Crystal & Symmetry & Theory & Volume per atom [Å^3/atom] \\
\hline
barium copper aluminum hydride (BaCuAlH$_{6}$) & F$\bar{4}$3m & DFT (PBE) & 12 \\